Computed values

Sr2BaSi6 in R-3 by PET-OMAD-S (machine-learned potential) => formation energy -0.41 eV per atom
SnNiP in F-43m by SOGGA11 => formation energy -0.18 eV per atom
Mg3CdTe2S2 in Cmm2 by LDA => longitudinal speed of sound in a polycrystal 4.240 km/s, transverse speed of sound in a polycrystal 1.968 km/s, elastic Debye temperature 219.7 K
ThCr2Si2-type Co2SrSi2 in I4/mmm, under biaxial strain of +0.5% in the (001) plane by MACE-MPA-0 (machine-learned potential) (remark: without LO-TO splitting) => highest zone-center phonon frequency 324 cm⁻¹
ordered In0.25Ga0.75Sb0.5As0.5 in R3m by PET-OMAD-S (machine-learned potential) => formation energy -0.17 eV per atom
IrSr2Ge in R3m by LDA => formation energy -0.50 eV per atom
Ga2AsSb in R-3m by PBEsol => bulk modulus 72 GPa
B3Sb2P in Cmc2_1 by r2SCAN => volume 15.6 Å³ per atom
ZnCa2Te2S in Immm by WC => lowest optical phonon at the zone centre (negative if imaginary) -120.8 cm⁻¹
Al3Ru2Ti in P4/mmm by OFR2 => density of states within about 0.2 eV of the Fermi level 0.687 states/eV per atom
NiFrH in Cmcm by HSE06 => shear modulus (Hill average) 6.07 GPa, Young's modulus (Hill average) 16.38 GPa, Poisson's ratio (Hill average) 0.348, longitudinal speed of sound in a polycrystal 2.021 km/s, transverse speed of sound in a polycrystal 0.976 km/s, elastic Debye temperature 112.4 K
CdI2-type VI2, uniaxially strained by -1.5% along [1-100] by r2SCAN+rVV10 => volume 32.0 Å³ per atom
L21 InPd2Gd by HSE06 => net magnetic moment 1.81 μB per atom
W6Nb in R-3m by GFN1-xTB (tight binding) => shear modulus (Hill average) 139.4 GPa, Young's modulus (Hill average) 362.0 GPa, elastic constant C11 507.2 GPa, elastic constant C12 204.9 GPa, elastic constant C13 171.6 GPa, elastic constant C33 579.2 GPa
ordered ScTe0.5Se0.5 in P-6m2, [0001] axis strained by +4.5%, remaining dimensions unchanged by HSEsol => density of states within about 0.2 eV of the Fermi level 0.582 states/eV per atom, mean Fermi velocity 3.367 10⁵ m/s
CoPt2Cu in P4/mmm by PBEsol => formation energy -0.12 eV per atom
fcc Ag, under biaxial strain of +3% in the (111) plane by PBEsol (remark: doubtful) => energy relative to the unstrained cell 16.54 meV/atom
Na2AlGaS4 in I-42m by WC => formation energy -1.08 eV per atom
Pb2SrBaSb2O in Imm2 by HSE06 => volume 30.6 Å³ per atom
ordered Mg0.25Hg0.75S0.75Se0.25 in R3m by PBEsol => density 6.503 g/cm³, mean distance to the nearest neighbour 2.524 Å, lattice constant a 4.175 Å, lattice constant c 40.66 Å, mean distance from the Mg site to its 4 nearest neighbours 2.483 Å
PdHf4 in I4/mmm by r2SCAN (remark: without LO-TO splitting) => highest zone-center phonon frequency 144 cm⁻¹
NiPtCo2Ru2 in P4/mmm by PET-OMat-S (machine-learned potential) => formation energy 0.20 eV per atom
NaRb2P in P6_3/mmc, under biaxial strain of -0.75% in the (0001) plane by DD-RSH-CAM => calculated smallest direct gap 1.165 eV
ordered In0.75Al0.25P0.5Sb0.5 in Cmm2 by r2SCAN => density 4.897 g/cm³, mean distance to the nearest neighbour 2.555 Å, lattice constant a 8.610 Å, lattice constant b 8.687 Å, lattice constant c 6.138 Å, mean distance from the Sb site to its 4 nearest neighbours 2.747 Å